Simulation summary

crystal & case & method & remark & attacked-B Bader charge [e] & net Bader charge on the departing O [e] \\
\hline
borophosphosilicate glass (BPSG) with 3 B and 2 P atoms per 14 Si atoms (Si$_{28}$B$_{6}$P$_{4}$O$_{75}$ cell) & reaction B-O + CH3OH → B-OCH3 + H-O of one molecule with one B-O bond, at one 1.35 Å bond picked for a low product, with the attacked B bonded to 3 O, and the leaving O to 1 B and 1 Si at an angle of 155° to the bond, before the molecule comes & r²SCAN+rVV10 & the glass is a bond-switching model & 2.43 & -1.63 \\